| Crystal | Symmetry | Method | ρ × λ (worst axis) [×10⁻¹⁶ Ω m²] | Spin polarisation of the current [%] |
|---|---|---|---|---|
| EuAu₅ intermetallic | P6/mmm | r2SCAN meta-GGA | 19.2 | -10 |